rhombohedral InCdPS(11-20) surface (space group #160), 6.2-Å-thick slab by TASK → electron affinity 3.37 eV
HfTiNbN3 (space group P3m1), (11-20) surface, 9.3 Å film by DFT-PBEsol → surface formation energy 2.70 J m⁻²